Computed values

Task: estimate the DFT-r2SCAN result for the (100) surface of Sr8CrHf7N16 [C2/m].
Answer: surface energy 0.7 J/m²

Task: estimate the DFT-r2SCAN result for hexagonal LaNiZn₄ [P6̄m2].
Answer: volume 17 Å³ per atom

Task: estimate the RPBE result for the (101) surface of LuIrSi [Pnma].
Answer: adsorption energy of O by RPBE -1.911 eV

Q: What does DFT-r2SCAN give for Al16Ti7TcO40 [Fmm2]?
A: The formation energy is -3.2 eV per atom.

Task: estimate the r²SCAN+rVV10 result for the (331) face of cubic Ni₂TaGa [Fm3̄m] (spin polarisation off).
Answer: work function 4.8 eV

Q: What does RPBE give for cubic PdAsSe [P2₁3] (pH: 0)?
A: The potential at which OH adsorbs in RPBE is 0.49 V and the electrosorption valency of OH in RPBE is -1.

Q: What does DFT-r2SCAN give for hexagonal NdPdSb [P6₃/mmc]?
A: The volume is 24 Å³ per atom.

Task: estimate the DFT-r2SCAN result for monoclinic ordered Ba₃.₇₅Ca₀.₂₅OF₆ [Cm].
Answer: volume 21 Å³ per atom

Q: What does DFT-r2SCAN give for cubic MgZrRu₂H₆ [Fm3̄m]?
A: The shear modulus is 19.6 GPa and the Young's modulus is 56.4 GPa.

Task: estimate the r²SCAN+rVV10 result for the (130) face of tetragonal Nb₃Ge [P4₂/n].
Answer: surface energy 2.5 J/m²

Task: estimate the derived from a search for surface states (r²SCAN+rVV10) result for rhombohedral ordered Hg₀.₂Zn₀.₈S [R3m].
Answer: share of the crystal's semilocal gap that the face keeps 100 %

Task: estimate the DFT-r2SCAN result for a neutral O-site vacancy in monoclinic AgAuO₂ [P2₁/c] (under oxygen-rich conditions).
Answer: formation energy 1.7 eV

Q: What does HSE06+D3 give for ZB InAs?
A: The formation energy is -0.3 eV per atom.
Experimentally, InAs (F-43m) has a formation enthalpy of -58.6 kJ/mol (298 K).

Q: What does DFT-r2SCAN give for orthorhombic AgZn₂AlO₄ [Pmn2₁]?
A: The volume is 12 Å³ per atom.

Task: estimate the r²SCAN+rVV10 result for orthorhombic Mg₂Ga₂O₅ [Ima2].
Answer: density-of-states mass of the electrons 0.32 mₑ, density-of-states mass of the holes 3.04 mₑ, electrons' least distance to the next band, among the states near their edge 3.55 eV, electron mass in the lightest direction 0.32 mₑ, electron mass in the heaviest direction 0.35 mₑ and distance from the electrons' edge to the other spin's 0.00 eV

Q: What does DFT-HSE06 give for tetragonal Cu₂CdGeTe₄ [I4̄2m]?
A: The calculated least direct gap is 0.74 eV and the calculated band gap with spin-orbit coupling is 0.46 eV.

Q: What does RPBE give for the (001) face of tetragonal Ti₄MoC₅ [I4/m]?
A: The adsorption energy of whole H2O in RPBE is -0.25 eV.

Task: estimate the r²SCAN+U result for monoclinic TaWO₅ [C2/c].
Answer: density 8.67 g/cm³ and energy above competing phases 29 meV/atom

Task: estimate the r²SCAN+rVV10 result for the (100) face of monoclinic As₂Te₂S [C2/m].
Answer: surface energy 0.2 J/m²

Task: estimate the DFT-r2SCAN result for rhombohedral Hf₁₆Mo₁₆C₃₂O [R3m] (spin polarisation off).
Answer: volume 11 Å³ per atom

Q: What does HSEsol give for triclinic BaMg₃Cd₈Te₁₂ [P1]?
A: The volume is 35 Å³ per atom.

Task: estimate the DFT-r2SCAN result for LaPdO3 [Pnma].
Answer: density 7.49 g/cm³, energy above competing phases 41 meV/atom, cohesive energy 5.46 eV/atom and states at Fermi level 0.33 per eV per atom

Task: estimate the DFT-r2SCAN result for the (101̄6) face of hexagonal Zr₂TiN [P6₃/mmc].
Answer: work function 3.5 eV

Task: estimate the DFT-r2SCAN result for cubic Y₂MgTe₄ [Fd3̄m].
Answer: net magnetic moment 0.0 μB per atom